Calculated properties

crystal & space group & theory & calculated energy difference ΔE (absorption onset minus band gap) [eV] & E_onset (direct absorption, α = 10/μm) [eV] & direct absorption coefficient at 589 nm [per μm] & ideal solar cell efficiency η (thickness L = 0.5 μm, direct absorption) [%] \\
\hline
Mg2HgS3 & Fdd2 & r2SCAN shifted to the HSE06 gap & 0.06 & 3.49 & 0.00 & 7.0 \\